Crystal & Symmetry & Functional & Number of electrons in occupied 2p states per O atom & Mean energy of the filled oxygen 2p states measured from the valence band edge [eV] & Number of electrons in occupied 2p states per N atom & Mean energy of the filled nitrogen 2p states measured from the valence band edge [eV] & Number of electrons in occupied 1s states per H atom & Mean energy of the filled hydrogen 1s states measured from the valence band edge [eV] \\
\hline
triclinic C$_{15}$H$_{12}$N$_{6}$OPbS$_{2}$ & P-1 & r²SCAN+rVV10 & 4.6 & -3.88 & 3.5 & -4.06 & 0.7 & -6.12 \\